Computed values

Zn2GaAsTe2 (space group Imm2); r2SCAN+rVV10; highest hole effective mass in any crystal direction 0.74 m0; energy separation between the highest and second-highest valence bands at the VBM k-point 0.03 eV; minimum interband spacing to the next-higher band over near-edge electron states 0.90 eV; smallest energy separation to the next band among states near the valence band maximum 0.00 eV; abs(Ec↑ − Ec↓) 0.00 eV; splitting between the spin-up and spin-down valence band maxima 0.00 eV
AgI (space group P63/mmc); r2SCAN+rVV10; lowest optical phonon frequency 47 cm⁻¹; highest optical phonon frequency for q → 0 including the nonanalytic term 109 cm⁻¹; frequency of Ag vibrating in phase with its periodic images 56 cm⁻¹
KNaSn (space group P63/mmc); r2SCAN+rVV10; spectral bandwidth of optical hyperbolicity 1.20 eV; metric chroma (C*) 4; CIE L* 81; colour coordinate a* -1; yellowness (b*) -4; lowest plasma energy ħω_p over all polarisations 2.15 eV
Na4BaTe2 (space group Pm), wavelength: 1550, thickness: 10; r2SCAN+rVV10; reflectivity difference ΔR between polarisations at λ = 1550 nm 55 points
Mo2AuGeC (space group P3m1); DFT-PBE; cell volume per atom 14.7 A^3/atom
SbAsF6 (space group Fdd2); DFT-PBEsol; heat of formation -2.22 eV atom⁻¹
CdXe3 (space group P63/mmc); r2SCAN+rVV10; cell volume per atom 54.4 A^3/atom
Cs2Sn2O3 (space group Pmmn); DFT-r2SCAN; heat of formation -1.57 eV atom⁻¹
elpasolite-type K2LiFeF6; derived from harmonic phonons (r2SCAN+U, with PBE+U's Born charges); volumetric specific heat at 298 K from r2SCAN+U harmonic phonons 2.83 MJ/(m³·K)
CsI2Br (space group R3m); G0W0 from r2SCAN (with r2SCAN's spin-orbit coupling added); theoretical lowest direct G₀W₀ quasiparticle gap including SOC 3.81 eV; theoretical difference between the direct and fundamental band gaps (G0W0+SOC) 0.33 eV
HgPb3 (space group Pm-3m); r2SCAN+rVV10; cell volume per atom 28.6 A^3/atom
AgTcO4 (space group Pmn21); DFT-r2SCAN; optical dielectric constant calculated with r2SCAN 4.37
Cd6Ti6O17(TeO3) (space group P1); DFT-r2SCAN; cell volume per atom 12.2 A^3/atom
MgAuIn (space group P42/mmc); DFT-r2SCAN; magnetic moment per atom 0.00 μB/atom
MgAl2Si2 (space group P-3m1); DFT-r2SCAN; cell volume per atom 19.1 A^3/atom
Pb2P2Se6 (space group R-3); DFT-HSE06; theoretical direct gap Eg^dir 2.06 eV
TlAg2AlTe4 (space group I-4); r2SCAN+rVV10; heat of formation -0.26 eV atom⁻¹
SrMg2Sn2 (space group I4/mmm); DFT-r2SCAN; maximum zone-center phonon frequency without the nonanalytic correction 247 cm⁻¹; lowest optical phonon frequency 48 cm⁻¹; frequency of Sr vibrating in phase with its periodic images 77 cm⁻¹
CrVO4-type InPO4, temperature: 300; Boltzmann equation in PET-MAD, on a structure that the potential relaxed and DFT didn't; relative coherence contribution to the lattice thermal conductivity at 300 K (BTE, machine-learned potential) 2 %; relative contribution of four-phonon processes to the scattering of heat-carrying modes at 300 K, from the Boltzmann transport equation with a machine-learned potential 8 %; κ-weighted median phonon MFP (MLIP, BTE, 300 K) 35.7 nm
ZrO2 (space group P-421m); DFT-r2SCAN; high-frequency relative permittivity 5.19; lowest optical phonon frequency at Γ 41 cm⁻¹; highest optical phonon frequency for q → 0 including the nonanalytic term 803 cm⁻¹; vs measured: ZrO2 (phase not stated): electronic permittivity 4.8 (refractive index squared)
CaMo6S8 (space group R-3); DFT-r2SCAN; cell volume per atom 18.6 A^3/atom
Rb2AtI6Br (space group P1); r2SCAN+rVV10; magnetic moment per atom 0.00 μB/atom
SbCl3 (space group P63/mmc); r2SCAN+rVV10; heat of formation -0.91 eV atom⁻¹; vs measured: SbCl3 (Pnma): formation enthalpy -382.2 kJ/mol (298.15 K)
Nb2O5 (space group I-4m2), no spin; DFT-r2SCAN; volumetric mass density 4.43 g cm⁻³; atomization energy per atom 6.74 eV atom⁻¹; vs measured: Nb2O5 (phase not stated): density 4.55 g/cm³, cohesive energy 6.79 eV per atom